At the DFT (PBEsol) level, Na₃Y₃Se₂S₄ in P1̄, triclinic shows a bulk elastic modulus of 46 GPa.
According to PET-OMAD-S (machine-learned potential), NaCl-type SnAs has a bulk elastic modulus of 69 GPa.
At the MACE-MPA-0 (machine-learned potential) level, TiVO₄ in Pc, monoclinic shows a bulk elastic modulus of 156 GPa.
At the MACE-MPA-0 (machine-learned potential) level, MnFeCo3Ni3 in P4mm shows a bulk elastic modulus of 167 GPa.
At the PET-OMat-S+D3(BJ) (machine-learned potential) level, Ge3Sn2SiN8 in Pm shows a bulk elastic modulus of 111 GPa.
According to SevenNet-l3i5 (machine-learned potential), YNbO₄ in P2/c, monoclinic has a bulk elastic modulus of 140 GPa.
According to DFT (PBE), ScAlGa₆O₁₂ in P1, triclinic has a bulk elastic modulus of 149 GPa.
At the DFT-LDA level, Sr₄Se₃S in Pm3̄m, cubic shows a bulk elastic modulus of 52 GPa.
At the DFT (PBEsol) level, Si₃GeSn₂ in I4̄m2, tetragonal shows a bulk elastic modulus of 67 GPa.
According to MACE-MPA-0 (machine-learned potential), TiTaGeSi₃ in C2, monoclinic has a bulk elastic modulus of 183 GPa.
According to MACE-MPA-0 (machine-learned potential), AgCuAl in I4mm, tetragonal has a bulk elastic modulus of 98 GPa.
At the DFT (PBEsol) level, body-centered cubic Ta shows a bulk elastic modulus of 206 GPa. In experiments on it, the bulk modulus is 200 GPa (300 K).
At the PET-OMat-S (machine-learned potential) level, FeBiI in Pmn2₁, orthorhombic shows a bulk elastic modulus of 66 GPa.
According to rigid-ion Morse (force field), TiGe₂O₆ in C2, monoclinic has a bulk elastic modulus of 5 GPa.
According to SevenNet-l3i5 (machine-learned potential), NaLiTaNbO₆ in R3, rhombohedral has a bulk elastic modulus of 89 GPa.
According to DFT (PBEsol), Mo₂CrN₃ in P6̄m2, hexagonal has a bulk elastic modulus of 374 GPa.
At the PET-OMat-S (machine-learned potential) level, In₃AlGa₂P₃As₃ in P31m, trigonal shows a bulk elastic modulus of 59 GPa.
At the MACE-MPA-0 (machine-learned potential) level, Y3NbO7 in Cmcm shows a bulk elastic modulus of 136 GPa.
At the MACE-MPA-0+D3(BJ) (machine-learned potential) level, Mg₂HgZn₃O₆ in C2, monoclinic shows a bulk elastic modulus of 116 GPa.
According to DFT (PBE), VW2N3 in Amm2 has a bulk elastic modulus of 355 GPa.
At the PET-OMat-S (machine-learned potential) level, Au₂CuSn₃ in Cmc2₁, orthorhombic shows a bulk elastic modulus of 72 GPa.
According to r2SCAN meta-GGA, Al₂Ga₂PAs₂Sb in P2, monoclinic has a bulk elastic modulus of 71 GPa.
According to r2SCAN+D3(BJ)-ATM, LaGe₂TaO₈ in I4̄m2, tetragonal has a bulk elastic modulus of 189 GPa.
According to SevenNet-l3i5+D3(BJ) (machine-learned potential), Rb₄Ca₃CdCl₁₂ in Im3̄m, cubic has a bulk elastic modulus of 28 GPa.